Q: What does DFT (r2SCAN) give for Nb diffusing along the (11-22)[1-100] STGB of hcp Ru (remark: this method missed its lab check)?
A: The excess energy of Nb on a substitutional site over the most favorable Nb configuration there is 0.00 eV and the relative stability of the Nb_Ru–V_Ru pair (energy above the most stable Nb state there) is 1.98 eV.